Q: What does MEAM (force field) give for CoFe3 (space group P4/mmm, no. 123)?
A: The lowest optical phonon at the zone centre (negative if imaginary) is 214.8 cm⁻¹.

Task: estimate the SevenNet-l3i5 (machine-learned potential) result for TiSiO4 (space group F-43m, no. 216).
Answer: lowest optical phonon at the zone centre (negative if imaginary) 30.25 cm⁻¹

Task: estimate the rev-vdW-DF2 result for laurite (RuS2) (P = 9 GPa).
Answer: lowest optical phonon at the zone centre (negative if imaginary) 183.7 cm⁻¹

Q: What does DFT-LDA give for InS (space group P6_3/mmc, no. 194)?
A: The lowest optical phonon at the zone centre (negative if imaginary) is 21.49 cm⁻¹.

Q: What does SevenNet-l3i5 (machine-learned potential) give for Mg3Al2O6 (space group R3m, no. 160)?
A: The lowest optical phonon at the zone centre (negative if imaginary) is 83.60 cm⁻¹.

Q: What does SevenNet-0 (machine-learned potential) give for EuPbTe2 (space group R-3m, no. 166)?
A: The lowest optical phonon at the zone centre (negative if imaginary) is 41.52 cm⁻¹.

Q: What does DFT-LDA give for Ga2PAs (space group Pmn2_1, no. 31)?
A: The lowest optical phonon at the zone centre (negative if imaginary) is 74.41 cm⁻¹.

Q: What does SevenNet-l3i5 (machine-learned potential) give for Zn2InScO5 (space group P6_3/mmc, no. 194)?
A: The lowest optical phonon at the zone centre (negative if imaginary) is 39.32 cm⁻¹.

Task: estimate the PET-OMat-S (machine-learned potential) result for AsInS2Te (space group Imm2, no. 44).
Answer: lowest optical phonon at the zone centre (negative if imaginary) -147.5 cm⁻¹

Task: estimate the GFN1-xTB (tight binding) result for Si5Ge3 (space group P-43m, no. 215) ([110] axis strained uniaxially by -1.5%).
Answer: lowest optical phonon at the zone centre (negative if imaginary) 78.23 cm⁻¹

Q: What does PET-OMAD-S (machine-learned potential) give for HfTiO4 (space group I-4m2, no. 119) ([001] axis strained uniaxially by -1%)?
A: The lowest optical phonon at the zone centre (negative if imaginary) is -103.0 cm⁻¹.

Q: What does SevenNet-l3i5 (machine-learned potential) give for Hf3Nb4C3N4 (space group Cm, no. 8)?
A: The lowest optical phonon at the zone centre (negative if imaginary) is 82.62 cm⁻¹.

Task: estimate the GGA-PBEsol result for NbWMo2 (space group Fm-3m, no. 225).
Answer: lowest optical phonon at the zone centre (negative if imaginary) 188.8 cm⁻¹

Task: estimate the GGA-PBE result for white tin (Sn).
Answer: lowest optical phonon at the zone centre (negative if imaginary) 42.78 cm⁻¹

Q: What does PET-OMat-S (machine-learned potential) give for PdCo3GeSi3 (space group R3, no. 146)?
A: The lowest optical phonon at the zone centre (negative if imaginary) is 117.4 cm⁻¹.

Q: What does MACE-MPA-0 (machine-learned potential) give for GaAlPSb (space group R3m, no. 160) (-1% (0001) biaxial strain)?
A: The lowest optical phonon at the zone centre (negative if imaginary) is 71.35 cm⁻¹.

Task: estimate the GGA-PBE result for SnSiO4 (space group Cmmm) (+1% uniaxial strain along [001], other dimensions held).
Answer: lowest optical phonon at the zone centre (negative if imaginary) 149.0 cm⁻¹ and mean electronic relative permittivity 4.218

Q: What does PET-OMat-S (machine-learned potential) give for TiSi (space group Cmmm, no. 65) ([001] axis strained uniaxially by +0.5%)?
A: The lowest optical phonon at the zone centre (negative if imaginary) is 142.0 cm⁻¹.

Q: What does GGA-PBEsol give for SnPb2O6 (space group C2/m, no. 12)?
A: The lowest optical phonon at the zone centre (negative if imaginary) is 79.49 cm⁻¹.

Task: estimate the PET-MAD-S 1.6 (machine-learned potential) result for rutile (TiO2) (P = 4.5 GPa).
Answer: lowest optical phonon at the zone centre (negative if imaginary) -33.08 cm⁻¹

Task: estimate the GGA-PBE result for Na4SSe (space group Amm2, no. 38).
Answer: lowest optical phonon at the zone centre (negative if imaginary) -75.60 cm⁻¹

Task: estimate the GGA-PBEsol result for ScMg2Se3F (space group P-6m2, no. 187) (+1.5% (0001) biaxial strain).
Answer: lowest optical phonon at the zone centre (negative if imaginary) 83.44 cm⁻¹, mean electronic relative permittivity 7.865 and long-wavelength refractive index (mean over directions) 2.804

Q: What does PET-MAD-S 1.6 (machine-learned potential) give for Ta2Nb2WC5 (space group R-3m, no. 166)?
A: The lowest optical phonon at the zone centre (negative if imaginary) is 64.36 cm⁻¹.

Task: estimate the DFT-LDA result for Re2S3Se (space group P3m1, no. 156).
Answer: lowest optical phonon at the zone centre (negative if imaginary) 32.05 cm⁻¹

Q: What does GFN1-xTB (tight binding) give for SnGeSi6 (space group P-42m, no. 111)?
A: The lowest optical phonon at the zone centre (negative if imaginary) is 61.84 cm⁻¹.

Task: estimate the PET-OMAD-S (machine-learned potential) result for Cd2Zn3S4Se (space group R3m).
Answer: lowest optical phonon at the zone centre (negative if imaginary) 32.47 cm⁻¹

Task: estimate the MACE-MPA-0 (machine-learned potential) result for Si-II ([110] axis strained uniaxially by +4.5%).
Answer: lowest optical phonon at the zone centre (negative if imaginary) 133.1 cm⁻¹

Task: estimate the MACE-MPA-0+D3(BJ) (machine-learned potential) result for SnGe3O7 (space group C2, no. 5).
Answer: lowest optical phonon at the zone centre (negative if imaginary) 31.52 cm⁻¹

Q: What does GGA-PBE give for In2PAs (space group P-4m2, no. 115) (P = 2 GPa)?
A: The lowest optical phonon at the zone centre (negative if imaginary) is 63.50 cm⁻¹.

Q: What does PET-OMat-S (machine-learned potential) give for Ag3Ni3In2Sb2 (space group Pmm2, no. 25)?
A: The lowest optical phonon at the zone centre (negative if imaginary) is -26.71 cm⁻¹.

Task: estimate the PET-OMat-S (machine-learned potential) result for wurtzite InP (space group P63mc) (+1.5% uniaxial strain along [0001]).
Answer: lowest optical phonon at the zone centre (negative if imaginary) 54.34 cm⁻¹

Q: What does r²SCAN+rVV10 give for BaO (space group P4/nmm, no. 129)?
A: The lowest optical phonon at the zone centre (negative if imaginary) is 113.9 cm⁻¹.